Calculated properties

Calculations on ordered CdS0.5Se0.5 in P-4m2, tetragonal ((110) in-plane biaxial strain of +1.5%) with HSE06@PBE yield a computed electronic band gap of 1.4 eV. With PBE, we obtain for the Mn-Pt-Pd compound Mn5Pt2Pd3 in P2/m, monoclinic a magnetic moment per atom of 2.2 μ_B/atom. With PBE, we obtain for AsHLi4 in I4_1/a, tetragonal a ΔEf of -0.5 eV/atom. Calculations on rutile WO2 in P42/mnm with PBEsol yield a lattice parameter along the a axis of 4.955 Å, a cell length c of 2.670 Å, a crystallographic density Dx of 10.94 g/cc and a mean distance to the closest neighbouring atom of 1.964 Å. When WO2 (MoO2 type, monoclinic, P21/c) is measured, the density is 10.82 g/cm³ (X-ray).